DFT results

Task: estimate the HSE06+SOC result for PtAs2 (Pa-3).
Answer: undoped conductivity σ divided by scattering time τ at 600 K 0.023 ×10¹⁸ per Ω m s and undoped conductivity σ divided by scattering time τ at 900 K 0.34 ×10¹⁸ per Ω m s

Task: estimate the r2SCAN+SOC result for stannite Cu2ZnGeSe4 (I-42m) (remark: The undoped crystal's own electrons and holes change the coefficient by 10 μV/K or more up to 10¹⁹ per cm³ at 300 K, up to 10²⁰ at 600 K and up to 10²⁰ at 900 K, and the second set's often at heavier doping and lower temperature too. Those values, of which some even have their sign reversed, hang on the gap, and on giving electrons and holes the same relaxation time. r2SCAN usually makes a gap too narrow. HSE06 gives these bands a gap of 0.73 eV).
Answer: undoped conductivity σ divided by scattering time τ at 300 K 0.23 ×10¹⁸ per Ω m s, undoped conductivity σ divided by scattering time τ at 600 K 1.1 ×10¹⁸ per Ω m s and undoped conductivity σ divided by scattering time τ at 900 K 2.8 ×10¹⁸ per Ω m s